Relaxed structures from a DFT study of Te on S's site in free-standing monolayer MoSSe (Janus 2H)

They can include metastable forms and reference structures, such as a clean host or a free molecule. Learned potentials proposed many of the starting structures, and made any amorphous part.

A slab (Mo36S35Se36Te, charge +2), relaxed in r2SCAN+rVV10:
108
Lattice="19.4219 0 0 -9.7109 16.8198 0 0 0 19" pbc="T T F"
Se 9.711 1.867 7.647
Se 8.091 4.67 7.645
Se 11.332 4.67 7.646
Se 6.472 7.474 7.646
Se 9.711 7.475 7.641
Se 12.951 7.474 7.646
Se -4.854 10.279 7.647
Se 4.854 10.279 7.647
Se 8.092 10.281 7.646
Se 11.33 10.28 7.645
Se 3.228 1.868 7.7
Se 6.471 1.867 7.656
Se 12.951 1.867 7.657
Se 16.195 1.867 7.7
Se -1.613 4.663 7.7
Se 1.614 4.663 7.7
Se 4.85 4.669 7.661
Se 14.572 4.668 7.662
Se -3.234 7.472 7.657
Se 0 7.464 7.671
Se 3.235 7.473 7.657
Se -1.617 10.276 7.653
Se 1.618 10.276 7.653
Se -6.474 13.085 7.656
Se -3.238 13.083 7.652
Se 0 13.081 7.651
Se 3.239 13.084 7.653
Se 6.475 13.084 7.657
Se 9.711 13.087 7.661
Se -8.097 15.893 7.7
Se -4.864 15.89 7.671
Se -1.621 15.885 7.652
Se 1.621 15.885 7.653
Se 4.864 15.89 7.671
Se 8.097 15.894 7.7
Se 0 1.868 7.818
Mo 9.712 -0.001 9.343
Mo 8.096 2.803 9.341
Mo 11.326 2.802 9.342
Mo 6.478 5.608 9.342
Mo 9.712 5.607 9.335
Mo 12.943 5.609 9.342
Mo -4.856 8.412 9.341
Mo 4.858 8.412 9.341
Mo 8.093 8.409 9.335
Mo 11.328 8.408 9.335
Mo -6.472 11.21 9.341
Mo -3.237 11.212 9.342
Mo 0.001 11.214 9.344
Mo 3.236 11.213 9.343
Mo 6.472 11.209 9.341
Mo 9.712 11.208 9.342
Mo -1.618 14.016 9.344
Mo 1.617 14.014 9.344
Mo 12.942 -0.001 9.352
Mo 1.663 2.827 9.431
Mo 4.872 2.804 9.362
Mo 14.552 2.804 9.362
Mo 17.759 2.829 9.431
Mo 0.001 5.618 9.386
Mo 3.246 5.619 9.362
Mo 16.176 5.617 9.362
Mo -1.621 8.415 9.352
Mo 1.62 8.414 9.352
Mo -4.851 14.012 9.352
Mo 4.853 14.012 9.352
Mo 8.086 14.003 9.362
Mo 11.335 14.001 9.362
Mo -6.464 16.814 9.386
Mo -3.232 16.817 9.352
Mo 6.463 16.812 9.386
Mo 9.712 16.768 9.431
S 9.711 7.475 10.849
S 3.293 1.864 10.907
S 6.493 1.868 10.866
S 9.711 1.868 10.855
S 12.929 1.868 10.867
S 16.13 1.863 10.906
S -1.642 4.722 10.906
S 1.643 4.722 10.907
S 4.872 4.681 10.868
S 8.098 4.674 10.853
S 11.324 4.674 10.853
S 14.55 4.681 10.869
S -3.246 7.491 10.867
S 0 7.498 10.877
S 3.246 7.491 10.867
S 6.479 7.478 10.853
S 12.943 7.479 10.853
S -4.856 10.278 10.855
S -1.619 10.285 10.86
S 1.62 10.284 10.86
S 4.856 10.278 10.855
S 8.092 10.272 10.852
S 11.33 10.272 10.852
S -6.464 13.066 10.866
S -3.232 13.077 10.86
S 0 13.081 10.858
S 3.232 13.077 10.86
S 6.465 13.065 10.867
S 9.711 13.062 10.868
S -8.06 15.839 10.906
S 8.061 15.839 10.906
S -4.835 15.873 10.877
S -1.612 15.882 10.86
S 1.613 15.882 10.86
S 4.835 15.873 10.877
Te 0 1.868 11.359

A slab (Mo36S35Se36Te, charge +1, net moment 1 μB), relaxed in r2SCAN+rVV10:
108
Lattice="19.4219 0 0 -9.7109 16.8198 0 0 0 19" pbc="T T F"
Se 9.709 1.867 7.649
Se 8.091 4.672 7.648
Se 11.332 4.67 7.648
Se 6.474 7.473 7.647
Se 9.71 7.474 7.644
Se 12.95 7.475 7.648
Se -4.856 10.278 7.649
Se 4.853 10.278 7.648
Se 8.093 10.281 7.648
Se 11.331 10.279 7.648
Se 3.228 1.869 7.702
Se 6.472 1.866 7.659
Se 12.95 1.869 7.659
Se 16.195 1.867 7.703
Se -1.613 4.665 7.702
Se 1.615 4.663 7.701
Se 4.85 4.668 7.664
Se 14.57 4.668 7.665
Se -3.233 7.472 7.659
Se -0.001 7.464 7.672
Se 3.235 7.474 7.658
Se -1.617 10.277 7.653
Se 1.619 10.275 7.652
Se -6.474 13.086 7.659
Se -3.237 13.083 7.653
Se -0.001 13.081 7.65
Se 3.238 13.085 7.653
Se 6.476 13.083 7.659
Se 9.71 13.086 7.665
Se -8.095 15.892 7.703
Se -4.866 15.89 7.673
Se -1.621 15.887 7.653
Se 1.622 15.884 7.653
Se 4.862 15.889 7.673
Se 8.097 15.894 7.703
Se -0.001 1.867 7.818
Mo 8.096 2.807 9.342
Mo 11.322 2.8 9.343
Mo 6.475 5.606 9.343
Mo 9.714 5.604 9.337
Mo 12.944 5.613 9.344
Mo -4.854 8.411 9.342
Mo 4.861 8.41 9.342
Mo 8.093 8.413 9.337
Mo 11.325 8.407 9.337
Mo -6.472 11.213 9.343
Mo -3.24 11.211 9.342
Mo 0.004 11.212 9.343
Mo 3.236 11.217 9.342
Mo 6.468 11.207 9.343
Mo 9.715 11.205 9.344
Mo -1.617 14.02 9.343
Mo 1.613 14.013 9.343
Mo 0.003 16.816 9.342
Mo 12.942 0.002 9.353
Mo 1.661 2.828 9.432
Mo 4.874 2.802 9.363
Mo 14.554 2.802 9.364
Mo 17.759 2.834 9.433
Mo 0.005 5.617 9.387
Mo 3.246 5.623 9.362
Mo 16.172 5.617 9.364
Mo -1.62 8.419 9.352
Mo 1.617 8.413 9.351
Mo -4.847 14.01 9.352
Mo 4.855 14.009 9.353
Mo 8.086 14.006 9.364
Mo 11.333 13.999 9.364
Mo -6.462 16.818 9.388
Mo -3.235 16.816 9.352
Mo 6.458 16.81 9.387
Mo 9.716 16.765 9.433
S 3.295 1.866 10.915
S 6.495 1.867 10.874
S 9.709 1.867 10.863
S 12.928 1.869 10.874
S 16.129 1.863 10.912
S -1.642 4.727 10.913
S 1.645 4.724 10.914
S 4.871 4.681 10.876
S 8.097 4.675 10.861
S 11.325 4.673 10.86
S 14.549 4.681 10.876
S -3.244 7.492 10.873
S 0 7.5 10.884
S 3.246 7.494 10.873
S 6.48 7.477 10.86
S 9.709 7.474 10.856
S 12.943 7.48 10.86
S -4.856 10.278 10.862
S -1.619 10.287 10.866
S 1.62 10.284 10.866
S 4.854 10.277 10.862
S 8.091 10.273 10.86
S 11.332 10.271 10.861
S -6.463 13.066 10.874
S -3.229 13.077 10.866
S -0.001 13.081 10.863
S 3.231 13.078 10.866
S 6.464 13.064 10.874
S 9.71 13.061 10.877
S -8.057 15.837 10.914
S 8.06 15.84 10.913
S -4.834 15.872 10.885
S -1.612 15.883 10.866
S 1.613 15.881 10.866
S 4.832 15.871 10.884
Te -0.001 1.869 11.356

A slab (Mo36S35Se36Te), relaxed in r2SCAN+rVV10:
108
Lattice="19.4219 0 0 -9.7109 16.8198 0 0 0 19" pbc="T T F"
Se 8.091 4.671 7.65
Se 11.331 4.671 7.65
Se 9.711 7.475 7.646
Se 12.95 7.474 7.65
Se 3.229 1.868 7.705
Se 6.472 1.867 7.661
Se 9.711 1.867 7.65
Se 12.951 1.867 7.661
Se 16.194 1.868 7.706
Se -1.613 4.664 7.705
Se 1.614 4.664 7.705
Se 4.851 4.669 7.667
Se 14.571 4.669 7.668
Se -3.234 7.473 7.661
Se 0 7.465 7.675
Se 3.235 7.473 7.661
Se 6.473 7.474 7.65
Se -4.854 10.279 7.65
Se -1.617 10.276 7.654
Se 1.618 10.276 7.655
Se 4.855 10.279 7.651
Se 8.093 10.28 7.65
Se 11.33 10.28 7.65
Se -6.474 13.084 7.661
Se -3.238 13.084 7.654
Se 0 13.082 7.652
Se 3.239 13.084 7.655
Se 6.474 13.084 7.662
Se 9.711 13.087 7.668
Se -8.096 15.893 7.706
Se -4.864 15.89 7.675
Se -1.62 15.885 7.654
Se 1.621 15.885 7.655
Se 4.865 15.89 7.675
Se 8.097 15.893 7.706
Se 0 1.868 7.822
Mo 9.711 -0.002 9.343
Mo 8.097 2.803 9.343
Mo 11.325 2.803 9.344
Mo 6.479 5.609 9.345
Mo 9.711 5.607 9.338
Mo 12.944 5.609 9.345
Mo -4.857 8.413 9.343
Mo 4.858 8.413 9.344
Mo 8.093 8.409 9.338
Mo 11.329 8.409 9.338
Mo -6.471 11.209 9.344
Mo -3.236 11.213 9.343
Mo 0 11.215 9.344
Mo 3.236 11.213 9.343
Mo 6.472 11.209 9.344
Mo 9.711 11.208 9.345
Mo -1.616 14.015 9.344
Mo 1.617 14.015 9.344
Mo 1.666 2.83 9.435
Mo 4.873 2.804 9.366
Mo 14.55 2.804 9.366
Mo 17.757 2.83 9.435
Mo -3.246 5.62 9.366
Mo 0 5.62 9.39
Mo 3.246 5.62 9.366
Mo -1.62 8.416 9.353
Mo 1.62 8.416 9.353
Mo -8.085 14.001 9.366
Mo -4.85 14.011 9.353
Mo 4.851 14.011 9.354
Mo 8.085 14.001 9.366
Mo -6.461 16.812 9.39
Mo -3.23 16.817 9.353
Mo 3.231 16.817 9.354
Mo 6.462 16.812 9.39
Mo 9.711 16.765 9.435
S 3.297 1.863 10.918
S 6.495 1.867 10.877
S 9.711 1.868 10.866
S 12.927 1.867 10.878
S 16.126 1.863 10.918
S -1.643 4.725 10.918
S 1.644 4.725 10.918
S 4.873 4.682 10.88
S 8.099 4.674 10.864
S 11.324 4.674 10.864
S 14.549 4.682 10.88
S -3.246 7.494 10.877
S 0 7.502 10.889
S 3.246 7.494 10.878
S 6.479 7.479 10.865
S 9.711 7.475 10.86
S 12.943 7.479 10.864
S -4.854 10.279 10.866
S -1.619 10.286 10.87
S 1.619 10.286 10.87
S 4.855 10.279 10.867
S 8.092 10.272 10.865
S 11.331 10.272 10.864
S -6.462 13.064 10.877
S -3.23 13.077 10.87
S 0 13.082 10.867
S 3.23 13.077 10.871
S 6.462 13.064 10.878
S 9.711 13.062 10.881
S -8.058 15.836 10.918
S 8.059 15.836 10.918
S -4.831 15.871 10.889
S -1.611 15.881 10.87
S 1.611 15.881 10.87
S 4.832 15.871 10.889
Te 0 1.869 11.354

A slab (Mo36S35Se36Te), relaxed in HSE06:
108
Lattice="19.289 0 0 -9.6445 16.7047 0 0 0 19" pbc="T T F"
Se 3.207 1.856 7.715
Se 6.428 1.855 7.672
Se 9.645 1.855 7.662
Se 12.862 1.855 7.673
Se 16.083 1.856 7.716
Se -1.603 4.633 7.716
Se 1.604 4.633 7.716
Se 4.818 4.638 7.679
Se 8.036 4.639 7.662
Se 11.253 4.639 7.662
Se 14.471 4.638 7.679
Se -3.213 7.423 7.673
Se 0 7.413 7.686
Se 3.213 7.423 7.673
Se 6.428 7.423 7.662
Se 9.644 7.424 7.658
Se 12.861 7.423 7.662
Se -4.821 10.209 7.662
Se -1.606 10.206 7.666
Se 1.606 10.206 7.666
Se 4.821 10.209 7.663
Se 8.037 10.21 7.662
Se 11.252 10.21 7.662
Se -6.43 12.995 7.672
Se -3.216 12.994 7.666
Se 0 12.992 7.664
Se 3.216 12.994 7.667
Se 6.429 12.995 7.673
Se 9.644 12.997 7.679
Se -8.041 15.784 7.715
Se -4.831 15.782 7.685
Se -1.609 15.777 7.666
Se 1.61 15.777 7.667
Se 4.832 15.782 7.687
Se 8.041 15.784 7.716
Se 0 1.856 7.826
Mo 9.645 -0.001 9.347
Mo 8.042 2.784 9.347
Mo 11.248 2.784 9.347
Mo 6.434 5.571 9.349
Mo 9.645 5.569 9.342
Mo 12.855 5.571 9.349
Mo -4.824 8.356 9.347
Mo 4.824 8.356 9.347
Mo 8.038 8.352 9.342
Mo 11.251 8.352 9.342
Mo -6.427 11.133 9.347
Mo -3.214 11.137 9.347
Mo 0 11.138 9.348
Mo 3.214 11.137 9.347
Mo 6.427 11.133 9.347
Mo 9.645 11.131 9.349
Mo -1.606 13.92 9.347
Mo 1.606 13.92 9.348
Mo 12.853 -0.002 9.357
Mo 1.654 2.81 9.435
Mo 4.839 2.785 9.368
Mo 14.45 2.785 9.369
Mo 17.636 2.811 9.436
Mo -3.224 5.582 9.369
Mo 0 5.581 9.392
Mo 3.224 5.582 9.369
Mo -1.609 8.358 9.357
Mo 1.609 8.358 9.357
Mo -8.029 13.906 9.368
Mo -4.818 13.916 9.356
Mo 4.818 13.916 9.357
Mo 8.029 13.906 9.368
Mo -6.418 16.698 9.391
Mo -3.208 16.703 9.356
Mo 6.419 16.698 9.393
Mo 9.644 16.651 9.435
S 3.274 1.851 10.912
S 6.451 1.854 10.873
S 9.644 1.855 10.863
S 12.839 1.855 10.874
S 16.016 1.852 10.913
S 4.84 4.65 10.876
S 8.043 4.642 10.861
S 11.246 4.642 10.861
S -1.632 4.693 10.913
S 1.633 4.692 10.913
S 14.449 4.65 10.876
S -3.224 7.443 10.874
S 3.224 7.443 10.874
S 6.435 7.428 10.861
S 9.645 7.424 10.857
S 12.854 7.428 10.861
S 0 7.45 10.885
S -4.821 10.209 10.863
S -1.608 10.216 10.867
S 1.608 10.216 10.867
S 4.821 10.209 10.863
S 8.036 10.202 10.861
S 11.253 10.202 10.861
S -6.418 12.976 10.873
S -3.208 12.988 10.866
S 0 12.992 10.864
S 3.208 12.988 10.867
S 6.418 12.975 10.874
S 9.645 12.973 10.876
S -8.003 15.728 10.912
S 8.004 15.728 10.913
S -4.799 15.764 10.884
S -1.6 15.773 10.866
S 1.6 15.773 10.867
S 4.8 15.764 10.885
Te 0.001 1.855 11.342

A slab (Mo36S35Se36Te, charge -1, net moment 1 μB), relaxed in r2SCAN+rVV10:
108
Lattice="19.4219 0 0 -9.7109 16.8198 0 0 0 19" pbc="T T F"
Se 9.711 7.475 7.65
Se 3.228 1.867 7.71
Se 6.471 1.867 7.665
Se 9.711 1.867 7.655
Se 12.95 1.867 7.666
Se 16.193 1.868 7.709
Se -1.614 4.665 7.709
Se 1.613 4.664 7.71
Se 4.851 4.669 7.671
Se 8.091 4.671 7.653
Se 11.331 4.671 7.654
Se 14.571 4.669 7.671
Se -3.235 7.473 7.665
Se 0 7.464 7.68
Se 3.234 7.473 7.665
Se 6.473 7.474 7.653
Se 12.949 7.474 7.654
Se -4.854 10.279 7.654
Se -1.618 10.275 7.659
Se 1.618 10.276 7.659
Se 4.855 10.279 7.655
Se 8.092 10.28 7.653
Se 11.329 10.28 7.654
Se -6.474 13.084 7.665
Se -3.239 13.084 7.659
Se 0 13.081 7.657
Se 3.239 13.083 7.66
Se 6.474 13.084 7.666
Se 9.711 13.087 7.671
Se -8.096 15.892 7.709
Se -4.864 15.89 7.68
Se -1.621 15.885 7.659
Se 1.621 15.885 7.659
Se 4.864 15.89 7.679
Se 8.096 15.893 7.709
Se 0 1.868 7.828
Mo 8.097 2.803 9.346
Mo 11.325 2.803 9.344
Mo 6.478 5.609 9.345
Mo 9.711 5.606 9.34
Mo 12.943 5.608 9.348
Mo -4.858 8.414 9.346
Mo 4.858 8.413 9.346
Mo 8.093 8.41 9.34
Mo 11.329 8.409 9.339
Mo -6.471 11.208 9.346
Mo -3.237 11.213 9.344
Mo 0 11.213 9.348
Mo 3.236 11.213 9.346
Mo 6.472 11.209 9.344
Mo 9.71 11.208 9.348
Mo -1.618 14.016 9.347
Mo 1.617 14.015 9.346
Mo -0.001 16.818 9.346
Mo 1.666 2.831 9.436
Mo 4.872 2.805 9.368
Mo 14.551 2.804 9.368
Mo 17.754 2.832 9.437
Mo -0.001 5.619 9.393
Mo 3.247 5.619 9.368
Mo 16.176 5.619 9.367
Mo -1.62 8.415 9.357
Mo 1.62 8.416 9.355
Mo -8.086 14.001 9.366
Mo -4.851 14.012 9.357
Mo 4.851 14.012 9.357
Mo 8.086 14.002 9.368
Mo -6.463 16.812 9.393
Mo -3.231 16.817 9.355
Mo 3.231 16.817 9.357
Mo 6.462 16.812 9.391
Mo 9.712 16.762 9.437
S 3.295 1.864 10.917
S 6.495 1.866 10.877
S 9.712 1.869 10.866
S 12.926 1.868 10.877
S 16.126 1.862 10.917
S -1.645 4.726 10.918
S 1.644 4.724 10.918
S 4.875 4.683 10.88
S 8.097 4.675 10.863
S 11.324 4.672 10.864
S 14.55 4.682 10.88
S -3.247 7.492 10.877
S 0.001 7.502 10.889
S 3.245 7.494 10.877
S 6.479 7.477 10.863
S 9.711 7.475 10.859
S 12.942 7.479 10.863
S -4.854 10.279 10.866
S -1.621 10.286 10.87
S 1.62 10.285 10.87
S 4.856 10.279 10.866
S 8.09 10.272 10.864
S 11.33 10.271 10.863
S -6.464 13.064 10.877
S -3.23 13.075 10.87
S 0 13.082 10.867
S 3.229 13.077 10.87
S 6.463 13.063 10.877
S 9.712 13.062 10.88
S -8.058 15.834 10.918
S 8.058 15.837 10.917
S -4.831 15.873 10.889
S -1.613 15.882 10.87
S 1.611 15.88 10.87
S 4.833 15.872 10.889
Te 0.001 1.868 11.35

A slab (Mo36S35Se36Te, charge -2), relaxed in r2SCAN+rVV10:
108
Lattice="19.4219 0 0 -9.7109 16.8198 0 0 0 19" pbc="T T F"
Se 3.229 1.868 7.713
Se 6.472 1.867 7.668
Se 9.712 1.868 7.656
Se 12.951 1.867 7.668
Se 16.195 1.868 7.713
Se -1.613 4.664 7.713
Se 1.614 4.665 7.713
Se 4.852 4.67 7.673
Se 8.091 4.671 7.655
Se 11.332 4.671 7.655
Se 14.572 4.67 7.672
Se -3.234 7.474 7.668
Se 0.001 7.465 7.682
Se 3.235 7.473 7.668
Se 6.473 7.474 7.655
Se 9.711 7.475 7.651
Se 12.95 7.474 7.654
Se -4.854 10.279 7.656
Se -1.617 10.276 7.661
Se 1.618 10.276 7.661
Se 4.855 10.279 7.656
Se 8.093 10.281 7.655
Se 11.33 10.281 7.654
Se -6.473 13.085 7.668
Se -3.238 13.084 7.661
Se 0.001 13.082 7.659
Se 3.239 13.084 7.661
Se 6.475 13.085 7.668
Se 9.712 13.087 7.673
Se -8.096 15.893 7.713
Se -4.864 15.891 7.682
Se -1.62 15.886 7.661
Se 1.622 15.886 7.661
Se 4.866 15.891 7.682
Se 8.097 15.893 7.713
Se 0.001 1.869 7.837
Mo 9.712 -0.001 9.345
Mo 8.099 2.804 9.345
Mo 11.324 2.805 9.345
Mo 6.479 5.609 9.347
Mo 9.712 5.605 9.339
Mo 12.944 5.609 9.346
Mo -4.859 8.415 9.345
Mo 4.86 8.414 9.345
Mo 8.092 8.411 9.339
Mo 11.331 8.41 9.338
Mo -6.471 11.207 9.345
Mo -3.236 11.213 9.345
Mo 0.001 11.213 9.347
Mo 3.237 11.213 9.345
Mo 6.473 11.207 9.345
Mo 9.712 11.208 9.346
Mo -1.618 14.017 9.347
Mo 1.619 14.017 9.347
Mo 1.671 2.833 9.441
Mo 4.872 2.807 9.368
Mo 14.551 2.807 9.368
Mo 17.752 2.834 9.44
Mo 0 5.621 9.394
Mo 3.249 5.618 9.368
Mo 16.175 5.618 9.368
Mo -1.618 8.417 9.356
Mo 1.619 8.417 9.357
Mo -4.849 14.013 9.356
Mo 4.85 14.014 9.357
Mo 8.089 14.001 9.368
Mo 11.335 14.001 9.368
Mo -6.461 16.812 9.394
Mo -3.23 16.816 9.357
Mo 3.232 16.816 9.357
Mo 6.462 16.812 9.394
Mo 9.712 16.759 9.44
S 3.299 1.864 10.917
S 6.496 1.868 10.874
S 9.712 1.868 10.863
S 12.927 1.868 10.874
S 16.124 1.864 10.917
S -1.644 4.728 10.917
S 1.645 4.728 10.917
S 4.875 4.683 10.879
S 8.099 4.675 10.861
S 11.324 4.675 10.861
S 14.548 4.683 10.878
S -3.246 7.494 10.873
S 0.001 7.503 10.888
S 3.247 7.494 10.874
S 6.48 7.479 10.861
S 9.712 7.475 10.855
S 12.943 7.479 10.86
S -4.854 10.279 10.863
S -1.619 10.287 10.867
S 1.62 10.287 10.868
S 4.856 10.279 10.863
S 8.093 10.272 10.861
S 11.331 10.272 10.86
S -6.462 13.064 10.873
S -3.229 13.077 10.867
S 0.001 13.082 10.864
S 3.231 13.077 10.867
S 6.463 13.064 10.873
S 9.712 13.06 10.878
S -8.056 15.834 10.917
S 8.058 15.834 10.917
S -4.831 15.872 10.888
S -1.61 15.882 10.868
S 1.612 15.882 10.867
S 4.833 15.872 10.888
Te 0.001 1.869 11.349

A slab (Mo36S35Se36Te, charge -2), relaxed in r2SCAN+rVV10:
108
Lattice="19.4219 0 0 -9.7109 16.8198 0 0 0 19" pbc="T T F"
Se 3.229 1.871 7.715
Se 6.471 1.87 7.67
Se 9.711 1.87 7.657
Se 12.951 1.87 7.669
Se 16.195 1.871 7.714
Se -1.613 4.667 7.713
Se 1.614 4.667 7.713
Se 4.852 4.671 7.673
Se 8.091 4.673 7.655
Se 11.332 4.673 7.655
Se 14.571 4.672 7.673
Se -3.234 7.476 7.668
Se 0.001 7.467 7.681
Se 3.235 7.476 7.667
Se 6.473 7.476 7.654
Se 9.712 7.477 7.65
Se 12.951 7.476 7.654
Se -4.854 10.282 7.656
Se -1.617 10.279 7.661
Se 1.618 10.279 7.661
Se 4.855 10.282 7.655
Se 8.093 10.283 7.654
Se 11.33 10.283 7.654
Se -6.474 13.088 7.669
Se -3.238 13.087 7.662
Se 0 13.085 7.66
Se 3.239 13.087 7.661
Se 6.475 13.088 7.668
Se 9.712 13.09 7.673
Se -8.096 15.896 7.714
Se -4.865 15.893 7.684
Se -1.621 15.888 7.663
Se 1.621 15.888 7.662
Se 4.866 15.893 7.682
Se 8.098 15.896 7.714
Se 0.001 1.871 7.838
Mo 9.711 0.002 9.347
Mo 8.099 2.807 9.346
Mo 11.324 2.807 9.346
Mo 6.479 5.612 9.347
Mo 9.712 5.608 9.339
Mo 12.944 5.612 9.346
Mo -4.859 8.417 9.345
Mo 4.86 8.417 9.344
Mo 8.092 8.413 9.338
Mo 11.331 8.412 9.338
Mo -6.471 11.21 9.345
Mo -3.236 11.216 9.346
Mo 0.001 11.215 9.347
Mo 3.237 11.216 9.345
Mo 6.473 11.21 9.344
Mo 9.711 11.21 9.346
Mo -1.619 14.019 9.348
Mo 1.619 14.019 9.347
Mo 6.48 -0.001 9.359
Mo 12.943 -0.001 9.357
Mo 1.671 2.836 9.442
Mo 4.872 2.81 9.37
Mo 14.552 2.809 9.369
Mo 17.751 2.836 9.442
Mo -3.247 5.621 9.368
Mo 0 5.624 9.394
Mo 3.248 5.621 9.368
Mo -1.617 8.419 9.356
Mo 1.619 8.419 9.356
Mo -4.849 14.015 9.358
Mo 4.85 14.016 9.356
Mo 8.089 14.003 9.369
Mo 11.334 14.003 9.369
Mo -6.461 16.815 9.396
Mo 6.462 16.815 9.395
Mo 9.712 16.762 9.442
S 3.299 1.867 10.919
S 6.496 1.871 10.876
S 9.712 1.871 10.865
S 12.927 1.871 10.874
S 16.124 1.866 10.918
S -1.644 4.731 10.917
S 1.645 4.731 10.917
S 4.875 4.687 10.879
S 8.099 4.678 10.861
S 11.324 4.678 10.861
S 14.548 4.686 10.878
S -3.246 7.497 10.874
S 0.001 7.506 10.888
S 3.247 7.497 10.873
S 6.48 7.482 10.86
S 9.711 7.478 10.854
S 12.943 7.482 10.86
S -4.855 10.281 10.863
S -1.619 10.289 10.868
S 1.62 10.289 10.867
S 4.856 10.281 10.862
S 8.092 10.274 10.86
S 11.33 10.274 10.86
S -6.462 13.066 10.875
S -3.23 13.079 10.869
S 0.001 13.084 10.864
S 3.231 13.079 10.868
S 6.463 13.066 10.874
S 9.711 13.061 10.879
S -8.057 15.837 10.919
S 8.058 15.837 10.918
S -4.832 15.874 10.89
S -1.61 15.884 10.869
S 1.612 15.884 10.868
S 4.832 15.874 10.888
Te 0 1.872 11.35

A slab (Mo36S35Se36Te, charge -2, net moment 2 μB), relaxed in r2SCAN+rVV10:
108
Lattice="19.4219 0 0 -9.7109 16.8198 0 0 0 19" pbc="T T F"
Se 3.228 1.867 7.712
Se 6.47 1.867 7.668
Se 9.711 1.867 7.657
Se 12.95 1.867 7.669
Se 16.193 1.867 7.712
Se -1.614 4.665 7.711
Se 1.613 4.664 7.712
Se 4.851 4.669 7.673
Se 8.09 4.671 7.656
Se 11.331 4.671 7.655
Se 14.57 4.669 7.673
Se -3.235 7.473 7.668
Se 0 7.464 7.682
Se 3.234 7.473 7.669
Se 6.472 7.473 7.656
Se 9.71 7.475 7.653
Se 12.949 7.474 7.655
Se -4.855 10.278 7.655
Se -1.618 10.275 7.661
Se 1.618 10.275 7.661
Se 4.854 10.279 7.657
Se 8.092 10.28 7.655
Se 11.328 10.28 7.655
Se -6.475 13.084 7.667
Se -3.239 13.083 7.66
Se 0 13.081 7.659
Se 3.239 13.083 7.661
Se 6.474 13.085 7.669
Se 9.711 13.086 7.673
Se -8.096 15.893 7.711
Se -4.865 15.89 7.681
Se -1.621 15.885 7.66
Se 1.621 15.885 7.661
Se 4.865 15.89 7.682
Se 8.096 15.892 7.712
Se -0.001 1.868 7.835
Mo 8.098 2.803 9.346
Mo 11.323 2.805 9.346
Mo 6.477 5.608 9.348
Mo 9.711 5.604 9.34
Mo 12.942 5.608 9.347
Mo -4.86 8.415 9.345
Mo 4.859 8.413 9.347
Mo 8.091 8.411 9.34
Mo 11.33 8.41 9.34
Mo -6.471 11.207 9.345
Mo -3.237 11.213 9.344
Mo 0.001 11.212 9.346
Mo 3.235 11.213 9.346
Mo 6.473 11.207 9.346
Mo 9.71 11.207 9.347
Mo -1.619 14.017 9.346
Mo 1.619 14.016 9.347
Mo -0.001 16.818 9.345
Mo 1.67 2.832 9.439
Mo 4.87 2.807 9.369
Mo 14.551 2.806 9.369
Mo 17.75 2.834 9.439
Mo -0.002 5.619 9.394
Mo 3.248 5.617 9.369
Mo 16.175 5.617 9.368
Mo -1.619 8.416 9.356
Mo 1.618 8.417 9.357
Mo -4.85 14.012 9.356
Mo 4.849 14.014 9.357
Mo 8.088 14.001 9.369
Mo 11.334 14.002 9.368
Mo -6.463 16.811 9.393
Mo -3.23 16.815 9.356
Mo 3.232 16.815 9.357
Mo 6.461 16.812 9.394
Mo 9.712 16.758 9.439
S 3.297 1.863 10.916
S 6.495 1.867 10.874
S 9.711 1.867 10.864
S 12.926 1.867 10.874
S 16.124 1.864 10.917
S -1.645 4.726 10.917
S 1.644 4.726 10.917
S 4.874 4.682 10.88
S 8.098 4.674 10.862
S 11.323 4.674 10.862
S 14.547 4.683 10.878
S -3.248 7.494 10.874
S -0.001 7.502 10.887
S 3.246 7.493 10.874
S 6.479 7.479 10.862
S 9.71 7.475 10.856
S 12.943 7.479 10.861
S -4.855 10.279 10.863
S -1.62 10.287 10.867
S 1.619 10.287 10.868
S 4.854 10.279 10.864
S 8.092 10.272 10.862
S 11.33 10.272 10.861
S -6.463 13.063 10.873
S -3.23 13.076 10.867
S -0.001 13.081 10.863
S 3.23 13.076 10.868
S 6.462 13.064 10.874
S 9.712 13.06 10.879
S -8.058 15.834 10.917
S 8.058 15.835 10.917
S -4.832 15.871 10.887
S -1.611 15.881 10.868
S 1.61 15.881 10.868
S 4.832 15.871 10.888
Te 0 1.868 11.347
